Calculated properties

Compound, System, Functional, Remark, Result
clean w-ZnO(10-10), "etch step *ZnF + HF(g) → *ZnF-F + H (on 1 O), where F is shared with Zn (HF splitting its H-F bond; once the site has reacted with 1 HF), 1.34 nm² cell", RPBE//r2SCAN+rVV10, not checked against measurements; a barrierless path may exist; a higher saddle may lie on the way; a lower path may exist, intrinsic activation barrier (referenced to the adsorbed reactants) 0.68 eV; E(TS) − E(separated reactants) -0.01 eV; ΔE‡_rev 0.65 eV
β-Si₃N₄(0001) with 6.0 NH and 6.0 Si-H per nm², "etch step (*N)2(*NH)SiH + HCl(g) → (*N)2(*NH)SiCl + H2(g) (HCl replacing H), 1.50 nm² cell", rev-vdW-DF2//r2SCAN+rVV10, r2SCAN+rVV10 missed its lab check on barriers, intrinsic activation barrier (referenced to the adsorbed reactants) 1.44 eV; E(TS) − E(separated reactants) 1.10 eV; reverse barrier from the adsorbed products 2.11 eV
α-cristobalite SiO2(101) with 4.9 single silanols per nm², "reaction O-H* + O-Mg(C5H5)* → (O)2Mg* + CpH (later ligand exchange; following O-H* + MgCp2 → O-Mg(C5H5)* + CpH; the grafted Mg is bonded to one O and one OH of the surface), 1.63 nm² cell", RPBE//r2SCAN+rVV10, r2SCAN+rVV10 missed its lab check on barriers; a lower path may exist; may be largely strain, activation energy 0.52 eV; reverse barrier from the adsorbed products 0.45 eV; effective barrier with desorption included (largest climb from any state to a later one along the reaction path) 0.52 eV
"hydroxylated monoclinic ZrO2(-111), with 2.3 terminal OH, 2.3 bridging OH and 2.3 H2O per nm²", "reaction O-H* + Ta(NMe2)5 → O-Ta(NMe2)4* + HNMe2 (first ligand exchange), 1.33 nm² cell", HSE06-D3(BJ)//r2SCAN+rVV10, r2SCAN+rVV10 missed its lab check on barriers, transition-state energy relative to the adsorbed state 0.18 eV; apparent activation energy (TS relative to the separated reactants) -0.97 eV; reverse barrier from the adsorbed products 0.53 eV
pristine Nb(110) surface, "etch step CH3F(g) → CH3 (on 3 Nb) + F (on 3 Nb) (CH3F breaking its C-F bond), 1.23 nm² cell", RPBE//r2SCAN+rVV10, not checked against measurements, ΔE‡ relative to the adsorbed state 0.56 eV; energy of the transition state relative to the isolated reactants 0.63 eV; backward reaction barrier 3.21 eV; overall activation barrier (maximum energy increase from any state to a subsequent one) 0.63 eV
otherwise H-covered 4H-SiC(11-20), "reaction CH3* + H* → CH2* + H2(g) (elimination from an adsorbed fragment; the group's H leaves with the other site's H) at two bonded surface atoms (Si-CH3 and C-H), 1.07 nm² cell", rev-vdW-DF2//r2SCAN+rVV10, not checked against measurements, activation energy 4.36 eV
otherwise adsorbate-free InAs(110) surface, "reaction AsH2C(CH3)3(g) + CH3* → AsHC(CH3)3* + CH4(g) (exchange with a surface group; the molecule's H atom bonds to the surface group's C atom, and the rest of the molecule stays on the surface) at a surface In atom, a neighbouring As bears H, 1.57 nm² cell", r2SCAN+rVV10, not checked against measurements, transition-state energy relative to the adsorbed state 1.05 eV; apparent activation energy (TS relative to the separated reactants) 0.04 eV; reverse barrier from the adsorbed products 1.42 eV
Ge(111):H (1 H per top Ge), "etch step (*Ge)SiH(OH)2 + HCl(g) → *GeH + SiHCl(OH)2(g) (HCl breaking the last Si-Ge back bond), 1.25 nm² cell", HSE06-D3(BJ)//r2SCAN+rVV10 with a ωB97M-V cluster correction, r2SCAN+rVV10 missed its lab check on barriers, intrinsic activation barrier (referenced to the adsorbed reactants) 1.40 eV; E(TS) − E(separated reactants) 1.09 eV; reverse barrier from the adsorbed products 2.05 eV
"Ge(001)-(2×1), bare except at the reaction site", "reaction CH3* + H* → CH4(g) (recombinative desorption) at the two atoms of one dimer (Ge-CH3 and Sn-H), 2.56 nm² cell", HSE06-D3(BJ)//r2SCAN+rVV10, r2SCAN+rVV10 missed its lab check on barriers; the surface rearranged as it relaxed, activation energy 1.84 eV; reverse barrier from the adsorbed products 1.58 eV
hydroxylated α-Al₂O₃(0001) with 15.3 bridging OH/nm², "reaction O-H* + Cu(dmap)2 → O-Cu(dmap)* + Hdmap (first ligand exchange; dmap = 1-dimethylamino-2-propoxo), 1.37 nm² cell", RPBE//r2SCAN+rVV10, r2SCAN+rVV10 missed its lab check on barriers; a higher saddle may lie on the way, "transition-state energy relative to the adsorbed state 0.97 eV; apparent activation energy (TS relative to the separated reactants) 1.68 eV; reverse barrier from the adsorbed products 0.10 eV; overall reaction barrier, maximum energy rise from any state to a subsequent state, including product desorption 1.68 eV"
amorphous HfO2, "reaction Hf-O + H2S → Hf-SH + H-O of one molecule with one Hf-O bond, at the bond with the lowest transition state found", r2SCAN+rVV10, "barely checked against measurements; a learned potential made the glass; probably about 0.2 eV too low, to judge by coupled cluster on molecules; the search is unsure in glasses with a metal; the molecule may have easier ways to react; the attacked bond doesn't fully break; a higher saddle may lie on the way", transition-state energy above the molecule's lowest state beside the bond 0.88 eV
H-terminated GaN(000-1), "reaction GaCl(g) + H* → GaHCl* (insertion in a surface bond) at a surface N atom, H on three top atoms in four, 1.05 nm² cell", ωB97M-V//r2SCAN+rVV10, not checked against measurements, transition-state energy relative to the adsorbed state 2.12 eV; apparent activation energy (TS relative to the separated reactants) 0.62 eV; backward reaction barrier 1.44 eV
"Si₀.₅Ge₀.₅(100) fully covered by OH–Si–Ge–H dimers, with the adsorbates on alternating sides of the row", "etch step (*Ge)2(*GeH)Si(OH) + H2O(g) + H2O(g) → (*Ge)2Si(OH)2 + *GeH2 + H2O(g) (H2O breaking the Si-Ge dimer bond, with a second H2O as the proton's relay), at the Si that starts bonded to O at 1.66, Ge at 2.39, Ge at 2.39 and Ge at 2.46 Å, whose 2.46 Å bond breaks, 1.22 nm² cell", HSE06-D3(BJ)//r2SCAN+rVV10, r2SCAN+rVV10 missed its lab check on barriers; a higher saddle may lie on the way; one random arrangement of the alloy, intrinsic activation barrier (referenced to the adsorbed reactants) 1.16 eV; E(TS) − E(separated reactants) -0.10 eV; reverse barrier from the adsorbed products 1.08 eV